Simulation summary

PET-OMAD-S (machine-learned potential) run on BaAuBiSe3 in No. 11 finished: wavenumber of the lowest-lying optical phonon at the Brillouin zone centre (negative if imaginary) = 19.08 cm^-1
EV93 run on Sr2ZnPAs, (100) film, about 14 Å thick (on the ordered crystal's own axes), with N for the outermost P finished: electron affinity = 1.70 eV
PET-MAD-S 1.6 (machine-learned potential) run on RbCaF3 in No. 127 (remark: without LO-TO splitting) finished: highest Γ-point phonon frequency = 447 cm^-1
DFT (r2SCAN) run on CaLaPd5P2 in No. 123, Sr-for-La substitution (Sr_La), sublattice concentration 1/4 finished: N(E) within ~0.4 eV of E_F = 0.259 states/eV per atom
hybrid DFT (HSE06) run on CaY2Rh9 in No. 12 finished: N(E) within ~0.4 eV of E_F = 0.632 states/eV per atom
DFT (r2SCAN) run on In3Se in R-3m, P substituting for Se, 1 in 7 finished: N(E) within ~0.4 eV of E_F = 0.361 states/eV per atom
DFT (r2SCAN) run on ordered Cd0.25Zn0.75Te in No. 115 finished: cell parameter a = 4.390 Å, lattice parameter c = 12.51 Å
DFT (LDA) run on Cd5Zn3Se2Te6 in R3m, neutral Zn vacancy (next to 3 Se and 1 Te), 48-atom cell, from the pure elements (remark: doubtful: it includes the strain energy of another functional's geometry) finished: E_form = 2.39 eV
DFT (r2SCAN) run on Th2S2SeH2, As-for-Se substitution (As_Se) in a sheet, sublattice concentration 1/4 finished: ΔE_sub = 2.76 eV
DFT (r2SCAN) run on AgFeS2O8 in C2/m, Mn substituting for Fe, 1 in 4 (remark: not the ground state) finished: cell parameter a = 8.020 Å, unit cell dimension b = 5.231 Å, lattice parameter c = 7.264 Å, average distance from the dopant site to its 6 nearest neighbors = 2.014 Å, volumetric strain based on volume per atom = -0.411 %
DFT (r2SCAN) run on KHg4BiAs2 in P4mm finished: N(E) within ~0.4 eV of E_F = 0.330 states/eV per atom
DFT (r2SCAN) run on KMo2O2Cl7 in No. 15, Se-for-Cl substitution (Se_Cl) (site 4 of 4), sublattice concentration 1/14 finished: total spin magnetic moment of the cell = 3 μ_B, maximum site-projected spin moment = 0.463 μ_B